Calculated properties

monoclinic dysprosium oxide in C2/m, Ca_Dy defect, site 4i at 0.47 0 0.19
functional: HSE06
remark: further charges may be stable; 4f levels left out
transition level ε(+1/-1) measured from the VBM: 0.73 eV
transition level ε(+1/-1) measured down from the CBM: 4.83 eV

wurtzite AlN in P63mc, Mg on Al's site next to a vacancy of Al
functional: r²SCAN
remark: Mg_Al–v_Al can rearrange into a lower defect
transition level ε(0/-1) measured from the VBM: 0.85 eV
transition level ε(-1/-2) measured from the VBM: 1.81 eV
transition level ε(-2/-3) measured from the VBM: 2.42 eV

orthorhombic Mg2CdS3 in Fdd2, S_Cd defect
functional: HSE06
transition level ε(+2/+1) measured from the VBM: 0.30 eV
transition level ε(+2/+1) measured down from the CBM: 3.27 eV
transition level ε(+1/0) measured from the VBM: 1.06 eV
transition level ε(+1/0) measured down from the CBM: 2.51 eV
transition level ε(0/-1) measured from the VBM: 2.36 eV
transition level ε(0/-1) measured down from the CBM: 1.21 eV

PtS in P42/mmc, interstitial Pt
functional: r2SCAN with HSE06 band edges
remark: further charges may be stable
transition level ε(+2/+1) measured from the VBM: 0.46 eV
transition level ε(+2/+1) measured down from the CBM: 1.20 eV
transition level ε(+1/0) measured from the VBM: 1.06 eV
transition level ε(+1/0) measured down from the CBM: 0.59 eV